zincite (zinc monoxide), applied [112̄0]–[11̄00] shear of +0.75% / HSE06 / calculated E_gap 2.5 eV [lab value: unstrained ZnO (adamantine, P63mc): band gap = 3.3 eV (300 K)]
Nb-V compound NbV₅ (P3̄m1) / WC / calculated E_gap 0.0 eV